We ran r2SCAN+rVV10 with HSE06 band edges on the S(F) defect in monoclinic C6H2PO2F5 (#4) (Wyckoff site 2a, x = 0.22, y = 0.74, z = 0.64) and found that its no. of unpaired electrons for defect charge +1 is 0.00, its no. of unpaired electrons for defect charge 0 is 1 and its no. of unpaired electrons for defect charge -1 is 0.00.
We ran r2SCAN with HSE06 band edges on the Vac(O) defect in monoclinic Sr2Ge3O8 (#12) (8j, frac. coords. 0.09 0.22 0.88) (remark: further charges may be stable) and found that its FWHM at 300 K of the luminescence from hole capture by a centre of charge 0 is 0.69 eV.
When a (110) slab of tetragonal Cu2ZnGaTe4 (#121) (ZnGaTe2 termination above Cu2Te2 and, on the other side, Cu2Te2 termination above ZnGaTe2) is calculated with r2SCAN+rVV10, the mean E_surf is 0.53 J/m² and the mean tensile surface stress τ (in-plane average) is 0.4 N/m.
We ran r2SCAN with HSE06 band edges on the Vac(N) defect in monoclinic Ho2Si4CN6 (#14) (crystallographic site 4e at (0.26, 0.53, 0.78), synthesis conditions most favoring the defect) (remark: further charges may be stable) and found that its defect formation enthalpy with the Fermi energy at midgap is 1.35 eV.
We ran DD-RSH-CAM on the Ag(Al) defect in w-aluminium nitride and found that its luminescence band width at 300 K for capture of an electron by the defect with charge -1 is 0.54 eV.
When a single zinc impurity atom in fcc iridium is calculated with r²SCAN (remark: it replaces Ir), the ΔH_sol (elemental solute reference) is -0.21 eV, the ΔH_sol at saturation is 0.28 eV, the solute relaxation volume is -0.6 Å³ per solute atom and the maximum binding energy between the solute and a neighbouring vacancy is -0.12 eV.
We ran r2SCAN+U on V2SiO5 (Fddd) and found that its calculated minimum direct energy gap is 1.51 eV.
When the Vac(O) defect in tetragonal cadmium telluromolybdate (#113) (crystallographic site 4e, x/a = 0.18, y/b = 0.68, z/c = 0.43) is calculated with r2SCAN+rVV10 with HSE06 band edges, the no. of unpaired electrons for defect charge +2 is 0.00, the no. of unpaired electrons for defect charge +1 is 1 and the no. of unpaired electrons for defect charge 0 is 0.00.
When a (110) slab of cubic GeSi7 (#215) (4 Si termination above GeSi3) is calculated with r²SCAN, the vacuum work function is 5.15 eV.
When the (001) surface of EuUI6 (C2/c) (ending in 3 I over EuU) is calculated with r2SCAN+rVV10, the outward displacement of the outermost I atoms relative to the slab centre is 0.00 angstrom.
When the Zr(Y) defect in monoclinic Sr6Y2Al4O15 (#5) is calculated with DD-RSH-CAM (remark: further charges may be stable), the charge-state transition level (+1/0) referenced to the VBM is 6.59 eV, the charge-state transition level (+1/0) under the CBM is 0.88 eV, the charge-state transition level (0/-1) referenced to the VBM is 6.77 eV and the charge-state transition level (0/-1) under the CBM is 0.70 eV.
When a (010) slab of monoclinic thulium pentaphosphide (#11) (P termination above P and P, from the bulk band edges) is calculated with HSE06 (remark: 4f levels left out), the E_vac − E_VBM is 5.63 eV.